First-principles data

| Crystal | Symmetry | System | Theory | Remark | Result |
|---|---|---|---|---|---|
| Au6Ge3Sr2 | P31m, #157 | Au-site In (3-fold site), substitution level 1/18 | GGA-PBEsol | - | D(E) averaged from about 0.4 eV below to about 0.4 eV above EF 0.378 states/eV per atom |
| Y3Si2 | P4/mbm | neutral Si vacancy, 30-atom cell, Y-rich | MACE-MPA-0 (machine-learned potential) | - | defect formation energy 0.69 eV |
| Al2CuHf | P4/mmm, #123 | Hf-site Ti, substitution level 1/8 | r²SCAN | - | lattice constant a 3.995 Å; c-axis lattice parameter 3.927 Å; average nearest-neighbor distance at the 12-coordinate dopant site 2.771 Å; change in average atomic volume -1.037 % |
| ordered Sn0.25Ge0.75Se2 | C2, #5 | neutral Ge vacancy (site 2 of 2), 36 atoms per supercell | DD-RSH-CAM | - | calculated widest gap in the density of states around EF 2.054 eV; calculated energy of the lowest unoccupied state relative to the highest occupied state 2.054 eV |
| Ga4S3Te3 | Cm | - | rVV10 | - | average volume per atom 26.3 A^3/atom |
| AsInTeZn | R3m, #160 | (11-20) face, 10.7-Å-thick slab | DFT-LDA | - | electron affinity χ 4.37 eV |
| Ag3SbTe4 | Pmn21 | Si substituting for Sb, 1 in 4 | GGA-PBEsol | - | D(E) averaged from about 0.4 eV below to about 0.4 eV above EF 0.359 states/eV per atom |
| HgTe3Zn2 | Cc, #9 | Zn-site Cu (site 2 of 2), substitution level 1/12 | r²SCAN | - | lattice constant a 7.650 Å; cell length b 13.23 Å; c-axis lattice parameter 7.647 Å; average nearest-neighbor distance at the 4-coordinate dopant site 2.572 Å; change in average atomic volume -0.850 % |
| AgCa6Pt5 | - | (010) slab, ~7 Å thick ({110} of the parent cubic lattice), outermost Ca replaced by Mg | r²SCAN | doubtful | WF 4.28 eV |
| Ga2In2Mg | P4/mbm, #127 | (100) face, 3.6-Å-thick slab | r²SCAN | - | surface energy 0.66 J/m^2 |
| Na3TaS4 (sodium tetrathiotantalate) | I-42m, #121 | (100) face, 6.2-Å-thick slab | HISS | - | calculated lowest direct band-gap energy E_dir 4.026 eV |
| CrTiHfN3 | P3m1 | (11-20) surface, 7.7 Å film | HSE | not the ground state; doubtful: it includes the strain energy of another functional's geometry | surface energy 2.51 J/m^2 |
| ZrTe5 (zirconium pentatelluride) | Cmcm, #63 | Zr-site Pd, 16.7% Pd doping | DFT-LDA | - | calculated energy of the lowest unoccupied state relative to the highest occupied state 0.000 eV |
| Al2MgSe4 | R-3m, #166 | 2D slab, 1 ML | HSE06+D3 | - | mean nearest-neighbour distance 2.388 Å; geometric thickness (center to center of the outermost atoms) 9.525 Å; lattice constant a 3.866 Å |
| Fe6CoPt | P4/mmm | - | r²SCAN | - | calculated energy band gap 0.00 eV |
| CoNi3 | P4/mmm, #123 | (110) face, 3.5-Å-thick slab | PBEsol+DMFT | - | long-time d-shell moment in the paramagnet (maximum over sites) 1.611 μB; largest instantaneous d-shell magnetic moment 1.858 μB |
| PuB12 (plutonium dodecaboride) | Fm-3m, #225 | - | PET-OMat-S (machine-learned potential) | - | average volume per atom 8.0 A^3/atom |
| Sr2Zn3 | Cmce, #64 | (110) face, 5.0-Å-thick slab | r²SCAN | - | D(E) averaged from about 0.2 eV below to about 0.2 eV above EF 0.727 states/eV per atom |
| Sr2ZrAlO6 | Fm-3m | neutral Zr-on-Sr antisite, 30-atom cell, from the pure elements | r²SCAN | - | defect formation energy -3.97 eV |
| H5K3Pd | P4/mbm, #127 | K-site Ag (10-fold site), substitution level 1/12 | GGA-PBEsol | - | ΔE_sub 1.26 eV |
| IrNi4Zn5 | P4/mmm, #123 | (110) face, 8.3-Å-thick slab | BEEF-vdW | - | WF 4.89 eV |
| CHf2N3Nb2 | P2/m, #10 | (110) face, 5.3-Å-thick slab | HSE | - | calculated energy band gap 0.00 eV |
| AlPb2Ti5 | I4/mcm, #140 | (101) face, 6.9-Å-thick slab | WC | doubtful: it includes the strain energy of another functional's geometry | surface energy 1.76 J/m^2 |
| V6IrNi | Pm-3 | Fe substituting for Ir, 1 in 4 | r²SCAN | - | ΔE_sub 1.83 eV |
| Ba3Sr3SnPb2Ge3 | C2 | - | PET-OMAD-S (machine-learned potential) | - | compression modulus 29 GPa |
| F6LaNaRb2 | I4/m, #87 | - | GGA-PBEsol | - | lowest optical phonon frequency at Γ (imaginary shown as negative) -37.13 cm^-1 |
| NbPd2Zr3 | - | (110) slab, ~10 Å thick ({110} of the parent cubic lattice), outermost Pd replaced by Ni | GGA-PBEsol | - | calculated energy band gap 0.00 eV |
| InNi3Sn2 | P6/mmm, #191 | In-site Ga, substitution level 1/6 | HSE | - | D(E) averaged from about 0.4 eV below to about 0.4 eV above EF 0.280 states/eV per atom |
| TaS2 (tantalum(IV) sulfide) | R-3m, #166 | Ta-site Ga, substitution level 1/8 | DFT-LDA | doubtful: it includes the strain energy of another functional's geometry | ΔE_sub 2.46 eV |
| Si6Ta5V5 | Amm2, #38 | neutral Ta vacancy (next to 5 Si, 6 Ta and 4 V), 32 atoms per supercell | GGA-PBEsol | - | D(E) averaged from about 0.4 eV below to about 0.4 eV above EF 0.685 states/eV per atom |
| ordered CsLiSe0.5S0.5 | P-1, #2 | - | HSE | - | CsLiSe–CsLiS mixing energy (Cmcm endmembers as reference) 1.650 meV/atom |
| Ga3In3PSb5 | Cm, #8 | Ga-site B (site 1 of 3), 11.1% B doping | HSE | - | calculated widest gap in the density of states around EF 0.545 eV; calculated energy of the lowest unoccupied state relative to the highest occupied state 0.545 eV |